Relaxed structures from a DFT study of the aqueous cleavage of the Si-O bond of Si(CH2OH)(OH)2-OSiH3 (a cluster model of a low-k film or a silane's monolayer) by H3PO4; 3 further explicit waters

They can include metastable forms and fragments. Learned potentials proposed many of the starting structures.

The reactants' complex (1 C, 17 H, 11 O, 1 P and 2 Si atoms, singlet), relaxed in B3LYP-D4 in a continuum of water:
32
pbc="F F F"
O 1.398 0.594 1.324
C 1.389 -0.731 1.894
Si -0.03 -1.82 1.333
O -0.218 -1.859 -0.297
O 0.345 -3.326 1.855
O -1.413 -1.274 2.01
Si -3.017 -0.927 1.882
O 1.089 0.018 -3.367
P 0.714 0.91 -2.138
O 0.656 2.338 -2.772
O 1.936 0.855 -1.155
O -0.56 0.507 -1.454
O 0.013 4.059 -0.943
O -0.847 2.06 0.791
O 1.293 -2.445 -2.557
H 0.533 1.055 1.427
H 1.394 -0.661 2.996
H 2.342 -1.2 1.603
H -0.453 -0.994 -0.737
H -0.287 -4.053 1.746
H -3.244 0.448 2.388
H -3.79 -1.891 2.7
H -3.448 -1.013 0.466
H 1.204 -0.965 -3.115
H 0.421 3.066 -2.091
H 1.718 0.731 -0.159
H -0.299 3.466 -0.216
H 0.787 4.52 -0.585
H -1.721 2.137 1.201
H -0.956 1.471 0.007
H 2.211 -2.687 -2.355
H 0.839 -2.391 -1.683

The products' complex (1 C, 17 H, 11 O, 1 P and 2 Si atoms, singlet), relaxed in B3LYP-D4 in a continuum of water:
32
pbc="F F F"
O -1.967 0.957 -2.319
C -2.203 -0.418 -1.959
Si -0.78 -1.124 -0.981
O 0.599 -0.891 -1.802
O -0.984 -2.733 -0.74
O 2.808 -1.156 -0.268
Si 3.436 -2.614 0.217
O -0.699 0.683 2.75
P 0.113 -0.135 1.799
O 1.475 0.374 1.398
O 0.378 -1.609 2.371
O -0.768 -0.362 0.489
O -2.268 2.5 1.578
O -1.136 2.788 -0.681
O 1.365 2.397 -0.384
H -2.717 1.289 -2.837
H -3.131 -0.51 -1.367
H -2.337 -1.023 -2.873
H 1.468 -1.025 -1.345
H -1.644 -3.042 -0.101
H 4.226 -2.449 1.461
H 2.358 -3.607 0.455
H 4.305 -3.089 -0.884
H -2.256 3.316 2.101
H 2.387 -0.564 0.425
H -0.409 -2.042 2.745
H -1.703 1.847 2.078
H -1.598 2.686 0.241
H -1.483 2.058 -1.295
H -0.12 2.643 -0.553
H 1.468 1.681 0.297
H 1.813 3.175 -0.017

An intermediate (1 C, 17 H, 11 O, 1 P and 2 Si atoms, singlet), relaxed in B3LYP-D4 in a continuum of water:
32
pbc="F F F"
O 0.032 -1.525 -2.01
C -0.68 -1.617 -0.757
Si -0.74 -0.095 0.382
O -1.923 1.1 0.223
O 0.56 0.197 1.45
O -1.617 -0.952 1.611
Si -2.685 -2.118 1.982
O 2.497 1.342 -1.888
P 1.367 1.856 -1.047
O 0.828 3.19 -1.678
O 1.847 2.235 0.422
O 0.21 0.867 -0.891
O 2.825 -1.323 0.866
O 2.572 -1.217 -1.677
O -1.515 3.636 -0.659
H -0.108 -0.627 -2.358
H -1.717 -1.939 -0.963
H -0.209 -2.437 -0.193
H -2.678 0.969 0.814
H 0.353 -0.05 2.365
H -2.092 -3.472 1.809
H -3.104 -1.97 3.4
H -3.9 -2.039 1.125
H 2.624 -0.199 -1.823
H -0.076 3.462 -1.289
H 1.492 1.561 1.066
H 2.717 -1.336 -0.663
H 2.711 -2.204 1.253
H 1.583 -1.439 -1.835
H -1.497 4.221 0.115
H -1.707 2.73 -0.3
H 2.034 -0.806 1.149

An intermediate (1 C, 17 H, 11 O, 1 P and 2 Si atoms, singlet), relaxed in B3LYP-D4 in a continuum of water:
32
pbc="F F F"
O -0.11 0.379 -2.068
C -1.234 0.365 -1.158
Si -0.774 0.609 0.67
O -1.865 1.392 1.647
O 0.525 -0.206 1.303
O -1.807 -0.974 1.148
Si -3.209 -1.089 2.075
O 2.619 1.624 0.493
P 1.562 2.45 -0.16
O 1.516 2.321 -1.727
O 1.873 3.976 0.125
O 0.14 2.141 0.358
O 1.203 -1.92 -1.531
O 3.43 -0.82 -0.469
O -0.72 -3.008 0.072
H 0.393 -0.468 -1.956
H -1.885 1.206 -1.448
H -1.81 -0.557 -1.327
H -1.731 2.347 1.74
H 1.376 0.266 1.248
H -2.944 -0.667 3.465
H -4.284 -0.282 1.464
H -3.569 -2.525 2.041
H 4.134 -0.698 -1.124
H 0.877 1.559 -1.986
H 1.259 4.612 -0.283
H 1.467 -2.468 -2.286
H 2.05 -1.566 -1.141
H 3.189 0.091 -0.174
H 0.025 -2.666 -0.487
H -1.392 -1.834 0.75
H -0.306 -3.59 0.728

An intermediate (1 C, 17 H, 11 O, 1 P and 2 Si atoms, singlet), relaxed in B3LYP-D4 in a continuum of water:
32
pbc="F F F"
O 0.225 2.195 1.033
C -0.929 1.456 0.604
Si -0.64 0.136 -0.716
O -2.443 -0.504 -0.178
O -0.016 -1.368 -0.349
O -1.298 0.33 -2.212
Si -0.784 0.816 -3.702
O 0.965 0.748 -1.178
P 2.426 0.26 -1.377
O 3.216 0.59 -0.051
O 3.133 0.843 -2.537
O 2.341 -1.323 -1.497
O 1.831 0.388 2.189
O 0.111 -1.63 3.058
O -2.441 -1.66 2.131
H 0.773 2.39 0.255
H -1.703 2.148 0.224
H -1.35 0.988 1.506
H -2.51 -0.966 0.728
H -0.617 -2.078 -0.081
H -0.318 2.222 -3.667
H 0.311 -0.056 -4.189
H -1.945 0.704 -4.615
H -2.921 -1.04 -0.832
H 2.727 0.441 0.817
H 1.519 -1.656 -1.046
H 1.235 1.139 1.921
H 2.336 0.708 2.953
H 0.537 -2.467 2.818
H -1.509 -1.62 2.476
H 0.72 -0.93 2.722
H -2.983 -1.205 2.793

The products' complex (1 C, 17 H, 11 O, 1 P and 2 Si atoms, singlet), relaxed in B3LYP-D4 in a continuum of water:
32
pbc="F F F"
O -0.552 -2.474 0.594
C 0.703 -2.159 -0.025
Si 1.375 -0.432 0.211
O 1.987 -0.327 1.717
O 2.495 -0.085 -0.944
O -1.177 -0.766 2.575
Si -0.455 -0.32 3.998
O -2.085 1.044 0.888
P -1.222 1.237 -0.308
O -1.709 0.491 -1.591
O -1.097 2.733 -0.7
O 0.251 0.744 -0.033
O -2.432 -1.921 -1.224
O 1.669 1.034 -3.365
O 0.33 3.281 -2.72
H -0.711 -1.928 1.402
H 0.586 -2.322 -1.11
H 1.482 -2.869 0.309
H 2.303 0.518 2.073
H 3.352 -0.538 -0.944
H 0.485 -1.401 4.37
H 0.259 0.972 3.855
H -1.475 -0.176 5.069
H -1.586 -0.059 1.998
H -2.031 -0.484 -1.457
H 0.997 3.954 -2.515
H -1.808 -2.195 -0.496
H -3.321 -1.97 -0.838
H 1.064 0.39 -3.764
H 1.985 0.604 -2.539
H 0.841 2.462 -2.968
H -0.503 2.965 -1.521

A reactant or product on its own (1 C, 7 H, 7 O, 1 P and 1 Si atoms, singlet), relaxed in B3LYP-D4 in a continuum of water:
17
pbc="F F F"
O -2.159 0.342 0.777
P -1.838 -0.964 -0.019
O -2.15 -0.55 -1.52
O -2.573 -2.145 0.459
O -0.276 -1.166 0.05
Si 1.162 -0.355 -0.185
O 2.359 -1.346 0.302
O 1.368 -0.001 -1.758
C 1.099 1.242 0.778
O -0.132 1.937 0.487
H -2.076 -1.269 -2.172
H 2.328 -1.76 1.178
H -1.449 1.064 0.71
H 1.361 -0.696 -2.434
H 1.173 1.022 1.858
H 1.963 1.872 0.507
H -0.16 2.772 0.982
